DFT results

1. Cl at the (11-23)[1-100] symmetric tilt grain boundary in hcp Ru, most stable site, one solute atom per 0.83 nm²: DFT (r2SCAN) distance between the chlorine solute and its closest ruthenium neighbor 2.30 angstrom, Bader partial charge of the Cl impurity atom -0.52 e, chlorine solute atomic volume from Voronoi analysis 15.5 Å³
2. hafnium oxide (Pca21), Al_{Hf}–N_{O} center, charge +3, spin 1/2, on the O site with 3 Hf at a mean 2.10 Å, about C1 symmetry, nucleus: N with 2 O at 1.32 to 1.35 Å and 1 Al at 1.95 Å, part of the defect and with the most spin: hybrid DFT (HSE06) (remark: the electron may be partly the host's own) ¹⁴N HFC principal value Aii (lowest in magnitude) 7.97 MHz, principal component of A(¹⁴N) with the second-largest magnitude 9.29 MHz, largest-magnitude principal value of the ¹⁴N hyperfine tensor 115 MHz, core-polarization correction to the ¹⁴N Fermi-contact hyperfine coupling -34.6 MHz
3. Al3 Ru2 (I4/mmm), iron diffusing by the vacancy mechanism, Al sublattice, paired with V_Al, rich limits at the elemental references or the onset of spontaneous vacancy formation, other compounds not considered: DFT (r2SCAN) (remark: this method missed its lab check; an upper bound; diffusion in real samples may be far faster) activation energy of diffusion with equilibrium vacancies, Ru-rich 2.83 eV, activation energy of diffusion with equilibrium vacancies, Al-rich 4.11 eV
4. hydroxylated α-Al2O3(0001), with 15.3 bridging OH per nm², reaction O-H* + Nb(OEt)5 → O-Nb(OEt)4* + EtOH (first ligand exchange), 1.37 nm² cell: r²SCAN+rVV10 (remark: this method missed its lab check on barriers; the path ends above the lowest product, and the step's own rise may be far lower) largest energy rise from any state to any later state along the reaction coordinate, including product desorption 1.62 eV